## TaWSiGe<sub>3</sub> (C2)
r2SCAN meta-GGA results
average Ta-site bond length (14 nearest neighbors): 2.929 Å

## Ta-Cu-Ag-Ga compound Ta<sub>4</sub>CuAgGa<sub>2</sub> (Pm)
r2SCAN meta-GGA results
average Ta-site bond length (14 nearest neighbors): 2.997 Å

## tantalum nickel silicide (TaNiSi<sub>3</sub>) (P2/m)
DFT (PBEsol) results
average Ta-site bond length (14 nearest neighbors): 2.907 Å

## Ta-Rh-Al compound TaRh<sub>2</sub>Al<sub>5</sub> (Cm)
r2SCAN meta-GGA results
average Ta-site bond length (14 nearest neighbors): 2.906 Å